Calculated properties

* PbCd3S3Te (R3m): r²SCAN hole mass (harmonic mean over directions) 0.571 m_e
* Ba2SrHf3O9 (P4/mmm), at 4.5 GPa: HSE06@PBE calculated smallest direct gap 5.667 eV
* Cu2CoSnSe4 (I-42m): revTPSS (remark: doubtful: it includes the strain energy of another functional's geometry) energy of formation -0.15 eV/atom
* sodium indium hafnium fluoride NaInHfF6 (P312), +3% biaxial strain parallel to (10-10): AK13 (remark: doubtful) mean electron mass 2.43 m_e
* strontium scandium oxide Sr2Sc2O5 (P4/mmm), -3% axial strain in the [100] direction: rigid-ion Morse (force field) volume 14.8 Å³/atom
* Ba2CuBr6 (I4/mmm): PBEsol density of states within about 0.2 eV of the Fermi level 0.335 states/eV per atom
* Nb6MoRu intermetallic (I4/mmm), under +2.4% shear between [110] and [001]: PET-OMAD-S (machine-learned potential) energy relative to the unstrained cell 1.305 meV/atom, shear stress 1.045 GPa
* Zr2Nb3Cr intermetallic (R-3m): PET-OMat-S (machine-learned potential) shear modulus (Hill average) 39.11 GPa, Young's modulus (Hill average) 107.5 GPa, elastic constant C11 199.5 GPa, elastic constant C12 119.2 GPa, elastic constant C13 115.0 GPa, elastic constant C33 190.0 GPa
* AgGaS2 (R-3m): r²SCAN shear modulus (Hill average) 17.17 GPa, Young's modulus (Hill average) 47.78 GPa, elastic constant C11 107.4 GPa, elastic constant C12 38.36 GPa, elastic constant C13 38.01 GPa; vs experimental value: AgGaS2 (I-42d): shear modulus 19 GPa, Young's modulus 52 GPa
* yttrium vanadium gallium oxide Y4V3GaO12 (P-1), same cell size and shape as Y4Al3GaO12: PBEsol largest spin moment on one atom 1.760 μB
* zirconium titanium selenide Zr3TiSe8 (Cmmm): PBEsol volume 24.9 Å³/atom
* Si2HCl5 (P21/c): rVV10 (remark: doubtful) mean electron mass 1.99 m_e
* TiSe2 (Pa-3): LDA density of states within about 0.4 eV of the Fermi level 0.970 states/eV per atom, shear modulus (Hill average) 34.18 GPa, Young's modulus (Hill average) 92.18 GPa, Poisson's ratio (Hill average) 0.348, longitudinal speed of sound in a polycrystal 5.099 km/s, transverse speed of sound in a polycrystal 2.460 km/s
* Na2Bi2O2SSe (Cmm2), Cmm2 ordered phase: M06-SX (remark: doubtful: it includes the strain energy of another functional's geometry) energy relative to the P4mm order 1.465 meV/atom
* magnesium silver tin telluride MgAg2SnTe4 (Fmm2): PET-MAD-S 1.6+D3(BJ) (machine-learned potential) energy relative to the I-4 order 3.446 meV/atom
* GaAlB2As4 (Amm2): r²SCAN volume 18.1 Å³/atom